Formula, Symmetry, Case, Functional, Remark, Result
amorphous Al2O3 with 7.2 OH per nm², -, "reaction Hhfac → hfac* + H* (by O-H scission; Hhfac = hexafluoroacetylacetone (enol)), 1.11 nm² cell, gas at 10 Pa", transition-state theory on HSE06-D3(BJ)//r²SCAN+rVV10, "r2SCAN+rVV10 missed its lab check on sticking probabilities; no saddle was found; one patch of a glass that a learned potential made; the path is probably at a poor site; the product can fall back, so it assumes a further step that takes 1 s; the slab has a lower form; with estimated vibrations", "common logarithm of the net per-site reaction rate in s⁻¹ at 150 °C, competition from other reactions ignored -6.7; common logarithm of the net per-site reaction rate in s⁻¹ at 250 °C, competition from other reactions ignored -8.4; common logarithm of the net per-site reaction rate in s⁻¹ at 350 °C, competition from other reactions ignored -9.5; common logarithm of the net per-site reaction rate in s⁻¹ at 450 °C, competition from other reactions ignored -10.3"
a free-standing (110) film of 8 cation layers cut from polar orthorhombic (Pca21) ZrO2, -, "polar axis c, with 1 H2O taken up on each face per 37 Å² cell", r²SCAN+rVV10, not checked against measurements, "d_1,2 (cation layers numbered from the surface, mean of both surfaces) 1.478 angstrom; d_2,3 (cation layers numbered from the surface, mean of both surfaces) 2.120 angstrom; d_3,4 (cation layers numbered from the surface, mean of both surfaces) 1.571 angstrom; d_4,5 (cation layers numbered from the surface, mean of both surfaces) 2.073 angstrom"
Si-Si bond cleavage in Si(SiH₃)₂(OH)-SiH₃ (a cluster model of silicon) by OH⁻ in aqueous solution, -, "1 further explicit water, etchant at 1 mol/L, associative path", ωB97M-V/SMD//B3LYP-D4, "this method missed its lab check; with so few waters the separated reactants lie too high, so the etchant seems too reactive", "free energy of the pre-reaction complex with respect to the isolated reactants at 25 °C -36.5 kJ mol⁻¹; Gibbs energy of activation for TS1 measured from the separated reactants (Si-O formation and H transfer, 25 °C) 19.4 kJ mol⁻¹; G(first intermediate, adduct) − G(separated reactants) at 25 °C -18.4 kJ mol⁻¹; Gibbs free energy ΔG at 25 °C of the second transition state, in which the Si–Si bond breaks, referenced to infinitely separated reactants -3.1 kJ mol⁻¹; Gibbs energy of the 2nd intermediate with respect to the infinitely separated reactants at 25 °C (bond ruptured, new group attached to the centre) -27.1 kJ mol⁻¹; free energy of the H-transfer transition state TS3 relative to the isolated reactants at 25 °C -16.4 kJ mol⁻¹"
uncovered (110) face of molybdenum, -, "surface Mo atom (bonded to 10 Mo, and to C of the adsorbate; level with the adsorbate-free surface's top heavy atom; one of 2 alike) beside the adsorbed product of the step InMe3 → InMe2* + Me*, surface coverage 0.89 nm⁻²", r²SCAN+rVV10, the product may have lower forms, Mo-Mo bond length (min) 2.64 angstrom; longest Mo-Mo bond distance 3.20 angstrom; substrate–adsorbate bond distance d(Mo–C) 2.28 angstrom
amorphous InGaZnO_x (In/Ga/Zn molar ratio 4/1/1), -, "O atom (neighbours Zn at 1.94 Å (which has 5 O), In at 2.04 Å (6 O), In at 2.05 Å (5 O); 3.16 Å from the defect) at an O vacancy (charge 0; the missing O was bonded to 3 In and 1 Zn; nearest metals In at 1.9 Å, In at 2.0 Å, In at 2.4 Å, Zn at 2.7 Å and Ga at 3.6 Å)", r²SCAN with half a core hole, such values missed their lab check; a learned potential made the glass; it may ionize in a larger cell, "chemical shift of the O K absorption edge onset vs. the same atom with the defect absent -0.38 eV; ΔE_centroid (O K-edge XAS, relative to the same atom without the defect) -0.12 eV"
"ZrO₂:(Gd,Ta) in the polar Pca2₁ phase, on 12.5% and 12.5% of cation sites respectively", -, "stress-free, one SQS (Zr₂₄Gd₄Ta₄O₆₄), homogeneous switching, polar layers become spacers and spacers become polar", DFT-LDA, not checked against measurements, "polarisation switching barrier 26.4 meV per formula unit; relative energy of the reversed state (initial state = 0, dopants not redistributed) -7.7 meV per formula unit; Ps along c (ΔP/2) 55.2 μC cm⁻²"
amorphous InGaZnO_x (In/Ga/Zn molar ratio 1/2/1), -, "Ga atom (bonded to 4 O; 3.85 Å from the defect) at an O vacancy (charge 0; the missing O was bonded to 3 In and 1 Ga; nearest metals In at 1.3 Å, Ga at 2.0 Å, In at 2.4 Å, In at 2.5 Å and Zn at 3.1 Å)", r²SCAN, such values missed their lab check; a learned potential made the glass, C_Q(⁷¹Ga) 12.9 MHz; ηQ 0.67
ScAu2In, Fm-3m, r2SCAN structure, HSE06 + Boltzmann transport with a constant relaxation time, the same calculation in r2SCAN missed its lab check on Hall coefficients for a constant mean free path; the mean Hall coefficient's sign depends on the scattering that is assumed, "ordinary Hall effect (OHE) coefficient at 295 K (weak field, negative for electrons) -0.108 ×10⁻¹⁰ m³/C"
bare Cu(111), -, "surface Cu atom (bonded to 9 Cu, and to C of the adsorbate; 0.4 Å above the adsorbate-free surface's top heavy atom) beside intact adsorbed 1,3-dimethylimidazol-2-ylidene, coverage 1.14 per nm²", PBEsol ΔSCF on r²SCAN+rVV10 geometries, "its lab check passed, but had no case like this", "Cu 2p3/2 BE (vs. EF, one-point calibration to experiment) 932.82 eV; EB(Cu 2p3/2) − EB(substrate Cu 2p3/2) 0.01 eV"
gaseous Mo(C2H4)⁻, -, "quartet, anion of: (ethylene)molybdenum", PBE0-D3(BJ)//ωB97X-D3(BJ), a ground state's spin is unsure, "sextet–quartet electronic energy gap, E(sextet) − E(quartet) -0.07 eV"
HfAl₃, I4/mmm, "Hf vacancy (VHf), TiAl3 prototype, Pearson symbol tI8", r²SCAN + dilute-defect thermodynamics, this method missed its lab check on diffusion in compounds, "Arrhenius formation energy at 300 °C at exact stoichiometry 2.19 eV; apparent defect formation energy at 300 °C, 0.2 at.% excess Al 0.45 eV; apparent defect formation energy at 300 °C, 0.2 at.% excess Hf 2.91 eV"
electron-impact ion-pair formation from gas-phase SbCl₂I giving SbClI⁺ and Cl⁻, -, -, r²SCAN-D4//ωB97X-D3(BJ), not checked against measurements, thermodynamic energy threshold E_thr at 0 K 7.75 eV
clean (0001) facet of Ru, -, "reaction HfCp(NMe2)3 → C11H22HfN3* + H* (by C-H scission; HfCp(NMe2)3 = (cyclopentadienyl)tris(dimethylamido)hafnium) at a full inhibitor layer of iodoethane (bound by EtI → C2H4* + I* + ½ H2; 2.5 per nm²), surface cell area 1.57 nm²", optB88-vdW//r²SCAN+rVV10, "not checked against measurements; a product has no bond to the surface, and might desorb", "reaction energy before product desorption, relative to the separated reactants -0.33 eV"
amorphous InGaZnO4, -, "In atom (bonded to 6 O; 3.86 Å from the defect) at an O vacancy (charge 0; the missing O was bonded to 1 In and 3 Ga; nearest metals Ga at 1.8 Å, Ga at 2.3 Å, Ga at 2.3 Å, In at 2.4 Å and Ga at 3.6 Å)", HSE06 on r²SCAN geometries, "such values missed their lab check, which had only other elements; a learned potential made the glass; it may ionize in a larger cell", C_Q(¹¹⁵In) -219 MHz
cubic Y₂O₃, -, "oxygen divacancy (VO–VO), charge +1, spin 1/2, about C2 symmetry, nucleus: Y with 5 O at 2.22 to 2.32 Å, 4.19 Å from the atom with the most spin, mean of 2 alike", HSE, "hardly checked against measurements for such a metal; the orbital term is left out, and may be large; the isotropic part lacks core polarization", ⁸⁹Y isotropic hyperfine coupling constant -37.8 MHz; A_dip(⁸⁹Y) (A∥ = A_iso + 2A_dip) -2.26 MHz
"model ruthenium native oxide, disordered RuO₂ on Ru(0001), OH density 3.8 per nm²", -, "reaction HfCl4 → HfCl3* + Cl* at a full inhibitor layer of bis(dimethylamino)dimethylsilane (bound by SiMe2(NMe2)2 + H* → SiC4H12N* + C2H7N; 1.9 per nm²), 1.57 nm² periodic slab, gas held at 10 Pa", transition-state theory on optB88-vdW//r²SCAN+rVV10, "not checked against measurements; its electronic state is in doubt; one patch of a glass that a learned potential made; the product can fall back, so it assumes a further step that takes 1 s; with estimated vibrations", "common logarithm of the net per-site reaction rate in s⁻¹ at 150 °C, competition from other reactions ignored 3.6; common logarithm of the net per-site reaction rate in s⁻¹ at 250 °C, competition from other reactions ignored 0.2; common logarithm of the net per-site reaction rate in s⁻¹ at 350 °C, competition from other reactions ignored -2.2"
"dried amorphous SiO2, with strained, exposed Si and 1.4 free OH per nm²", -, "reaction SiH3Cl → SiH3* + Cl*, 1.45 nm² cell", r²SCAN+rVV10, this method missed its lab check on barriers; one patch of a glass that a learned potential made; the slab has a lower form, energy barrier with respect to the adsorbed state 0.63 eV; TS energy relative to separated reactants 0.14 eV
"breaking of the In-P bond in a cluster model of InP, InCl₂(H₂O)-PH₂, on reaction with HCl in the aqueous phase", -, "3 additional explicit water molecules, 1 M preassociated etchant, incoming ligand binds to the metal first", B3LYP-D4/C-PCM, "this method missed its lab check; the metal has fewer neighbors than in many solids, so may react far more easily than its film; the metal may hold too few waters; ωB97M-V's barriers on metals are below measured ones", "Gibbs free energy rise ΔG (25 °C, between the two barrier-defining points of ωB97M-V) 38.6 kJ mol⁻¹"
ruthenium incorporated at one Si lattice site 0.4 Å beneath the TaSi₂(10-12) surface (Si-terminated), -, -, BEEF-vdW on rescaled rev-vdW-DF2 geometries, the same calculation in rev-vdW-DF2 missed its lab check on pure metals, "Ru-for-Si substitution energy vs. solid ruthenium and silicon 1.23 eV; solute segregation energy (zero at the corresponding site 4.2 Å deep, negative where this site is more stable) -0.39 eV"
"reaction [SnF(OH)₄(H₂O)]⁻ (octahedral, singlet) → [SnF(OH)₄]⁻ (trigonal bipyramidal, singlet) in water", -, water gained or lost referenced to the liquid, PBE0-D3(BJ)/SMD//B3LYP-D4 with no outer waters, not checked against measurements, change in standard Gibbs free energy at 25 °C -7.3 kJ mol⁻¹
C, Fd-3m, "W on C's site, with the pure elements as reservoirs", HSE, not converged with the cell's size; a hybrid suits this metal reservoir poorly; not checked against measurements, "formation energy (charge -1, Fermi level at VBM) 17.82 eV"
monoclinic HfO₂, -, "Mo substituting for Hf (MoHf), +2 charge state, 1 × 10²⁰ defects per cm³, excluding scattering by free carriers, isotropic average", HSE06 (partly with r²SCAN force constants) + T-matrix and Boltzmann transport, the same calculation in r2SCAN missed its lab check on dopants that give free carriers; the defect's scattering is probably a little low; the host's anharmonic force constants fit less well than usual, "kL (T = 300 K, boundary scattering length 20 nm) 4.84 W/m·K; kL (T = 300 K, boundary scattering length 100 nm) 7.36 W/m·K; kL (T = 300 K, boundary scattering length 1000 nm) 10.2 W/m·K"
wurtzite GaN alloyed with In at 8.33% of the cation sites, -, "(0001) thin film under -3% biaxial strain, one quasirandom Ga₄₄In₄N₄₈ supercell, monodomain state", r²SCAN, not checked against measurements, C11 393 GPa; C12 174 GPa; C13 110 GPa; C33 443 GPa; C44 86 GPa
amorphous TiO2 with 4.1 OH per nm², -, "reaction O-[C3H9Si]* + Ti(NMe2)4 → O-Ti(NMe2)3* + [C3H9Si]NMe2 (Ti(NMe2)4 = tetrakis(dimethylamido)titanium) at a full inhibitor layer of (dimethylamino)trimethylsilane (bound by SiMe3(NMe2) + H* → SiC3H9* + C2H7N; 3.4 per nm²), 1.46 nm² cell, gas at 10 Pa", transition-state theory on rev-vdW-DF2//r²SCAN+rVV10, not checked against measurements; an unconfirmed saddle; one patch of a glass that a learned potential made; with estimated vibrations, "Arrhenius activation energy of the surface reaction starting from the adsorbed state at 250 °C 2.52 eV; log k (base 10, k in s⁻¹) for the surface reaction from the adsorbed state at 250 °C -16.7; log10 of the rate constant of the reverse reaction in s⁻¹ at 250 °C 1.6; log10 of the reaction probability per surface collision at 250 °C -31.0"
Al₇GaN₈, Cm, "Mo interstitial defect (Moᵢ), ordered alloy", r²SCAN with HSE06 band edges, a lower state may be missing; a charge may not be stable, lowest thermodynamically stable charge state -2 e
wurtzite ZnO, P63mc, "Co on Zn's site, charge +1, spin 2, about Cs symmetry, nucleus: O with 4 Zn at 1.95 to 1.98 Å, 4.96 Å from the atom with the most spin, mean of 3 alike", r²SCAN on HSE06 geometries, -, nuclear quadrupole coupling constant of ¹⁷O -0.41 MHz; N↑ − N↓ in the atom's Voronoi cell 0.006 electrons
aqueous cleavage of the Si-O bond of Si(OH)2-O in the ring Si(OH)2O(SiH2O)3 (a cluster model of SiO2) by HF2⁻, -, "3 additional explicit water molecules, 1 M etchant, associative mechanism", LC-ωPBE-D3(BJ)/SMD//B3LYP-D4, this method missed its lab check, Gibbs free energy of activation ΔG‡ at 25 °C for the greatest climb from the reactants or any previously reached minimum 49.8 kJ mol⁻¹; log10 of the reaction rate per bond in 1/s from the Eyring equation at 25 °C with 1 M etchant 4.1
Si(001) with an overlayer of SiO₂ (model 2), -, O atom (bonded to 2 Si at 1.61 to 1.62 Å with an angle of 124°; 5.0 Å into the amorphous SiO2 from the interface) in a stack, r²SCAN ΔSCF on HSE06 geometries, atoms' shifts narrowly missed their lab check; one small model of the interface, O 1s chemical shift from the average binding energy in the bulk-like region of the amorphous SiO₂ -0.05 eV
a-Si₃N₄ with 4.3 NH₂/nm² and 4.3 NH/nm², -, "bis(ethylcyclopentadienyl)ruthenium adsorbed on a full inhibitor layer of benzoic acid (bound by PhCOOH + NH2* → C7H5O2* + NH3; 4.3 per nm²), less one molecule per cell,, surface cell area 1.16 nm²", transition-state theory on HSE06-D3(BJ)//r²SCAN+rVV10, not checked against measurements; one patch of a glass that a learned potential made; the slab has a lower form; with estimated vibrations, "Arrhenius activation energy Ea,des for desorption of the intact molecule, T = 250 °C 0.72 eV; log10 k_des (k_des in s⁻¹) for desorption of the intact molecule at 150 °C 9.6; log10 k_des (k_des in s⁻¹) for desorption of the intact molecule at 250 °C 11.3; log10 k_des (k_des in s⁻¹) for desorption of the intact molecule at 350 °C 12.4"
Ir, Fm-3m, "free-standing 1.33 nm thick (111) film, d = 6 ML, current parallel to [10-1], T = 300 K", RPBE on rescaled r²SCAN geometries, not checked against measurements, width-normalized ballistic conductance 30.8 G₀/nm; ballistic electrical conductance divided by cross-section area 1.77 ×10¹⁵ S/m²; area-normalized ballistic conductance relative to bulk 0.890; conductivity relative to bulk at the same constant relaxation time 0.683
"aqueous conversion of [Ce(HO2)3(H2O)4]⁺ (roughly bicapped square antiprismatic, singlet, ligand bound by 3 O and 3 OH, protonated at coordinated O ×3) to [Ce(HO2)3(H2O)2]⁺ (dodecahedral, singlet, ligand bound by 3 O and 3 OH, protonated at coordinated O ×3)", -, "balanced by liquid water; ligand, in any protonation state: peroxide", r²SCAN-D4/SMD//B3LYP-D4 with no outer waters, not checked against measurements, change in standard Gibbs free energy at 25 °C 18.1 kJ mol⁻¹
"3-atom Sn cluster on the bare, p(2×2)-reconstructed Si(100) surface with buckled dimers", -, not reacted with the substrate, rev-vdW-DF2, the same calculation in r2SCAN+rVV10 missed its lab check, energy of the heaped or upright form less the flat-lying form 1.80 eV